Within DFT (r2SCAN), Sc2InN3 (P-3m1) (+2% uniaxial strain along [0001]) is found to have a reciprocal of the direction-averaged inverse hole effective mass of 0.423 m₀, an elastic strain energy of 5.364 meV/atom and a σ_uniaxial (tensile > 0) of 7.326 GPa.

Within DFT (PBE), Zr3HfO8 (P-4m2, no. 115) is found to have an electron band mass of 0.90 m₀.

NdRbTe2 (R-3m, no. 166) (lattice parameters set to KNdTe2 values) was studied in DFT (PBEsol), where its net magnetic moment μ equals 0.75 μ_B/atom.

Within DFT (PBE), CdAl13Co2 (Amm2, no. 38) (+1% isotropic strain within the (001) plane) is found to have a longest Co–X distance (X = first-shell neighbor) of 2.796 Å and a strain perpendicular to the (001) plane of -1.443 %.

Within DFT (PBEsol), AgTi2 (I4/mmm, no. 139) is found to have an average volume per atom of 16.5 Å³/atom.

Ga2Ag (P4/mmm, no. 123) was studied in PET-OMat-S (machine-learned potential), where its average volume per atom equals 18.7 Å³/atom.

Ga3Ta (I4/mmm, no. 139) (+1% isotropic strain within the (001) plane) was studied in DFT (PBE) (remark: without LO-TO splitting), where its highest Γ-point phonon frequency equals 202 cm^-1.

Within WC, GaIn2N3 (Imm2, no. 44) (remark: doubtful: the gap is so narrow that the bands may be crossed or inverted) is found to have a calculated energy gap of 0.02 eV.

Within DFT (PBE), a sheet of WNbTe4 (biaxial in-plane strain ε = +1.5%) is found to have a DOS near E_F (about ±0.2 eV) of 0.679 states/eV per atom, an elastic strain energy of 3.981 meV/atom and a mean in-plane 2D stress (positive = tensile) of 1.091 N/m.

Within DFT (PBE), Sr3SSe2 (P-6m2, no. 187) (lattice parameters set to Ca3SSe2 values) is found to have a Voigt–Reuss–Hill shear modulus of 34.30 GPa, a Young's modulus E in the Hill approximation of 90.31 GPa, a second-order elastic constant C11 of 110.8 GPa, a second-order elastic constant C12 of 65.99 GPa and a second-order elastic constant C13 of 62.50 GPa.

β-Si3N4 (P6_3/m, no. 176) (+2.4% axial strain along [0001] at fixed cross-section) was studied in HSE06@PBE, where its calculated energy gap equals 5.22 eV. Measurements on unstrained Si3N4 (amorphous) find a band gap of 5.0 eV (stoichiometric).

Within DFT (PBEsol), Mn6SiSnC2 (P4/mmm) is found to have a lattice parameter along the a axis of 5.362 Å, a cell length c of 3.770 Å, a mass per unit volume of 7.665 g/cm³, an average nearest-neighbor distance ⟨d_NN⟩ of 2.042 Å, a shortest Si–neighbor distance in the first coordination shell of 2.611 Å and a longest Si–X distance (X = first-shell neighbor) of 2.681 Å.

Within DFT (PBE), TiZr2Pb3O9 (Amm2, no. 38) is found to have a lattice parameter along the a axis of 4.103 Å, a cell length b of 5.826 Å, a cell length c of 17.94 Å, a mass per unit volume of 7.713 g/cm³ and an average nearest-neighbor distance ⟨d_NN⟩ of 2.072 Å.

Ru2SrBaO6 (Amm2, no. 38) (+1% axial strain in the [001] direction) was studied in DFT (PBEsol), where its DOS near E_F (about ±0.2 eV) equals 0.652 states/eV per atom, its elastic strain energy equals 0.584 meV/atom and its σ_uniaxial (tensile > 0) equals 1.641 GPa.

GaInSe2 (R3m, no. 160) was studied in rVV10, where its E_f equals -0.50 eV/atom.

A sheet of MoWSe4 (in-plane uniaxial ε = +0.75%, ⊥ shortest lattice translation) was studied in DFT (PBE), where its calculated energy gap equals 1.54 eV.

Ti5ZrN6 (C2/m, no. 12) (+2% isotropic strain within the (001) plane) was studied in DFT (r2SCAN), where its average volume per atom equals 10.2 Å³/atom.

Within DFT (PBE), Al4PAs3 (Pmm2, no. 25) is found to have a lattice parameter along the a axis of 4.015 Å, a cell length b of 8.031 Å, a cell length c of 5.666 Å, a mass per unit volume of 3.305 g/cm³ and an average nearest-neighbor distance ⟨d_NN⟩ of 2.436 Å.

CeAg2P2 (P4/nmm) was studied in revPBE (remark: doubtful), where its DOS near E_F (about ±0.2 eV) equals 1.657 states/eV per atom and its electron spin polarization in an energy window around E_F equals 83.05 %.

Zn2SSe (P3m1, no. 156) (-0.5% axial strain in the [0001] direction) was studied in Stillinger-Weber (force field), where its average volume per atom equals 21.3 Å³/atom.

MoVS3Se (P3m1) (-1.2% biaxial strain in the (0001) plane) was studied in PBE+D3(BJ), where its lattice parameter along the a axis equals 3.141 Å, its cell length c equals 11.98 Å, its mass per unit volume equals 5.223 g/cm³, its average nearest-neighbor distance ⟨d_NN⟩ equals 2.383 Å, its shortest Mo–neighbor distance in the first coordination shell equals 2.384 Å and its longest Mo–X distance (X = first-shell neighbor) equals 2.514 Å.

VRuBi2O6 (P4/mmm, no. 123) was studied in DFT (PBEsol), where its DOS near E_F (about ±0.2 eV) equals 0.617 states/eV per atom, its electron spin polarization in an energy window around E_F equals 55.29 % and its largest local spin magnetic moment μ_spin equals 0.993 μB.

HgS2 (Pa-3) was studied in DFT (PBEsol) (remark: doubtful: the cell is unstable against strain in DFT), where its Voigt–Reuss–Hill shear modulus equals 16.14 GPa, its Young's modulus E in the Hill approximation equals 45.42 GPa, its second-order elastic constant C11 equals 93.98 GPa, its second-order elastic constant C12 equals 75.19 GPa, its second-order elastic constant C44 equals 23.19 GPa and its Poisson's ratio (Hill) equals 0.407.

Within WC, WMoN2 (Pmm2) (+0.75% uniaxial strain along [100]) is found to have a DOS near E_F (about ±0.2 eV) of 0.527 states/eV per atom and an avg. Fermi velocity v_F of 5.351 10⁵ m/s.